Simulation summary

Q: What does r²SCAN+rVV10 give for Ag2PbAuBr8 (P2/m)?
A: The abs(m_spin) on Ag (SOC) is 0.16 μ_B and the net spin moment μ_S from a spin-orbit calculation is 1.21 μB per formula unit.

Q: What does DFT-r2SCAN give for Zr2Fe3Ir (R-3m)?
A: The rigidity modulus is 83.1 GPa, the E-modulus is 213 GPa, the Poisson coefficient is 0.28, the crystal density is 9.67 g cm⁻³, the bulk modulus under hydrostatic loading is 162 GPa and the universal anisotropy index A^U is 0.31.

Task: estimate the r²SCAN+rVV10 result for Rb2Sc2As2O (No. 139).
Answer: V_zz at the Rb nucleus 0.56 ×10²¹ V/m², asymmetry parameter of the electric field gradient at Rb 0.00, magnitude of the Rb quadrupole coupling constant 1.82 MHz, highest ν_NQR(Rb) 0.908 MHz, V_zz at the Sc nucleus 2.54 ×10²¹ V/m² and asymmetry parameter of the electric field gradient at Sc 0.88

Task: estimate the r²SCAN+U result for Tl2Cu3(SeO3)6 (No. 2).
Answer: Se–O nearest-neighbor distance 1.70 Å, Cu–O nearest-neighbor distance 1.92 Å and Tl–O nearest-neighbor distance 2.22 Å

Q: What does DFT-r2SCAN give for SrNiRhGe2 (No. 119)?
A: The magnetic moment per atom is 0.00 μB per atom.

Task: estimate the DFT-r2SCAN result for Sc5Rh4Ga (No. 123).
Answer: Re(ε) at 633 nm -4.5 and ε″(633 nm) 12

Q: What does DFT-r2SCAN give for ScIrSb (F-43m)?
A: The interband contribution to ε_2 at 3 eV is 14 and the interband contribution to ε_2 at 5 eV is 14.

Q: What does DFT-r2SCAN give for La2Co2Zn3 (No. 12)?
A: The ΔE_f is -0.12 eV per atom.

Task: estimate the DFT-r2SCAN result for YHf2N3 (No. 71).
Answer: V_zz at the Y nucleus -6.07 ×10²¹ V/m², asymmetry parameter of the electric field gradient at Y 0.54, V_zz at the Hf nucleus 10.4 ×10²¹ V/m², asymmetry parameter of the electric field gradient at Hf 0.14, magnitude of the Hf quadrupole coupling constant 850 MHz and highest ν_NQR(Hf) 182 MHz

Task: estimate the DFT-r2SCAN result for ZnInGa2 (No. 123).
Answer: reflectivity at 450 nm 92 %, reflectivity at 550 nm 92 %, reflectivity at 633 nm 91 % and reflectivity at 650 nm 91 %

Task: estimate the DFT-r2SCAN result for Ba3PtAu (No. 65).
Answer: reflectivity at 450 nm 16 %, reflectivity at 550 nm 44 %, reflectivity at 633 nm 51 % and reflectivity at 650 nm 52 %

Q: What does r²SCAN+rVV10 give for CeCl3·7H2O (No. 2)?
A: The Bader volume averaged over Ce sites is 17.1 Å3, the Bader volume averaged over O sites is 17.0 Å3, the Bader volume averaged over H sites is 2.1 Å3 and the Bader volume averaged over Cl sites is 31.8 Å3.

Q: What does DFT-r2SCAN give for K2CdPdO4 (No. 10)?
A: The energy above the ground-state hull is 25 meV per atom, the atomization energy per atom is 3.42 eV per atom and the crystal density is 5.36 g cm⁻³.

Q: What does DFT-r2SCAN give for ZrTiMoCu (No. 216)?
A: The Zr 4d projected DOS at the Fermi level (states/eV per Zr atom) is 0.76, the Ti 3d projected DOS at the Fermi level (states/eV per Ti atom) is 0.96, the Mo 4d projected DOS at the Fermi level (states/eV per Mo atom) is 0.52 and the Cu 3d projected DOS at the Fermi level (states/eV per Cu atom) is 0.17.

Q: What does r²SCAN+rVV10 give for BaEuI2F2 (No. 99)?
A: The average net Bader charge per Ba atom is 1.59 e, the average net Bader charge per Eu atom is 1.62 e, the average net Bader charge per I atom is -0.74 e and the average net Bader charge per F atom is -0.86 e.

Q: What does DFT-r2SCAN give for CrFeCoSi (No. 216)?
A: The Bader volume averaged over Cr sites is 9.2 Å3, the Bader volume averaged over Fe sites is 11.3 Å3, the Bader volume averaged over Co sites is 11.0 Å3 and the Bader volume averaged over Si sites is 11.7 Å3.

Q: What does DFT-r2SCAN give for Rb2NpF6 (No. 63)?
A: The energy above the ground-state hull is 0.0 meV per atom, the atomization energy per atom is 4.87 eV per atom, the crystal density is 5.52 g cm⁻³ and the formation enthalpy with spin-orbit coupling is -3.624 eV per atom.

Q: What does DFT-r2SCAN give for Ca6IrZn (No. 38)?
A: The saturation magnetic polarisation J_s is 0.013 T and the spin polarisation P(E_F) is 4 %.

Q: What does DFT-r2SCAN give for RhPt6Au (P4/mmm)?
A: The rigidity modulus is 71.3 GPa, the E-modulus is 195 GPa, the Poisson coefficient is 0.37, the crystal density is 19.8 g cm⁻³, the bulk modulus under hydrostatic loading is 246 GPa and the universal anisotropy index A^U is 0.37.

Q: What does DFT-r2SCAN give for Sc3S4 (C2/m)?
A: The C_abs/V of a small sphere in water (400–700 nm) is 3.5 μm²/μm³ and the C_abs/V of a small sphere in water (700–1350 nm) is 12 μm²/μm³.

Task: estimate the DFT-r2SCAN result for SrLuCuSe3 (No. 63).
Answer: elastic stiffness C11 124 GPa, elastic stiffness C12 35.0 GPa, elastic stiffness C13 22.8 GPa, elastic stiffness C22 83.7 GPa, elastic stiffness C23 30.8 GPa and elastic stiffness C33 106 GPa

Q: What does DFT-r2SCAN give for Rb2CuClF3 (No. 41)?
A: The effective valence band density of states (300 K) is 1.1e+21 cm^-3, the separation of the two highest valence bands in the VBM spin channel is 0.00 eV and the energy distance to the opposite-spin VBM is 0.02 eV.

Q: What does DFT-r2SCAN give for MnCoGe (No. 156)?
A: The K_0 is 131 GPa.

Task: estimate the r²SCAN+rVV10 result for RbNaAsS3 (No. 12).
Answer: volume per atom 28.6 A^3/atom